monoclinic (P21/c) HfO2 with La on 12.5% of the cation sites and compensating vacancies on 3.12% of the O sites, with the dopants filling adjacent cation planes in turn, normal to the polar phase's b axis, stress-free, Hf28La4O62 cell / r²SCAN+rVV10 / Born effective charge Z* of La (average) 4.26 e / Born effective charge Z* of Hf (average) 5.11 e / Born effective charge Z* of O (average) -2.58 e